Calculated properties

| Compound | Case | Theory | Remark | Result |
|---|---|---|---|---|
| α-cristobalite SiO2(101) with 4.9 single silanols per nm² | band of the C-H stretch of CH bonded to two C and Mg (5 modes per cell) at the reacting site after the step O-SiMe3* + MgCp2 → O-Mg(C5H5)* + Si(C5H5)Me3 (earlier: SiMe3(NMe2) binds at O-H and loses NMe2 as HNMe2), 1.6 nm² cell | r2SCAN+rVV10 | the product may have lower forms | average length of the stretching bonds 1.082 Å; Cartesian force constant of the bonded pair projected onto the bond axis 33.2 eV/Å² |
| amorphous Si3N4 with 4.3 F and 4.3 NH per nm² | band of the Si-N stretch of NH bonded to two Si (mixed with the Si-F stretch of F bonded to Si; one mode per cell), 1.2 nm² per periodic cell | rev-vdW-DF2 | one small patch, and a learned potential made the glass | average length of the stretching bonds 1.700 Å |